We ran DFT (PBE) on Ga2AlSb3 (space group Imm2) (at 3 GPa) and found that its calculated Eg (direct) is 0.576 eV.